Computed values

Q: What does r2SCAN+rVV10 with HSE06 band edges give for a BN(110) (F4̄3m)/Cu₂ZnGeS₄(001) (I4̄2m) junction?
A: The valence offset (film less substrate) is -3.32 eV and the conduction offset (film less substrate) is 0.81 eV.

Task: estimate the r2SCAN+rVV10 with HSE06 band edges result for a BaMoO₄(101) (I4₁/a)/InTaO₄(010) (P2/c) junction.
Answer: valence offset (film less substrate) -0.39 eV and conduction offset (film less substrate) -0.23 eV

Task: estimate the r2SCAN+rVV10 with HSE06 band edges result for an As₂Te₃(001) (C2/m)/MgSe(100) (Fm3̄m) junction.
Answer: valence offset (film less substrate) 0.58 eV and conduction offset (film less substrate) -1.29 eV

Q: What does r2SCAN+rVV10 with HSE06 band edges give for a PbS(100) (Fm3̄m)/XeF₃(111̄) (P2₁/c) junction?
A: The valence offset (film less substrate) is 3.52 eV.

Q: What does r2SCAN+rVV10 with HSE06 band edges give for P213 FeSi(110) on Pnma Sb2S3(100)?
A: The valence offset (film less substrate) is 0.50 eV and the conduction offset (film less substrate) is 0.17 eV.

Q: What does r2SCAN+rVV10 with HSE06 band edges give for Fm-3m GeTe(110) on P41212 SiO2(100)?
A: The valence offset (film less substrate) is 4.52 eV and the conduction offset (film less substrate) is -2.75 eV.

Q: What does HSE06 hybrid DFT give for a CuBr(100) (F4̄3m)/ZnSe(100) (F4̄3m) junction, fit 2 (remark: not checked against measurements)?
A: The valence offset (film less substrate) is 0.90 eV and the conduction offset (film less substrate) is 0.73 eV.

Task: estimate the r2SCAN+rVV10 result for a CuAlS₂(103) (I4̄2d)/CuGaS₂(103) (I4̄2d) junction, fit 4 (remark: not checked against measurements).
Answer: valence offset (film less substrate) -0.19 eV and conduction offset (film less substrate) 0.77 eV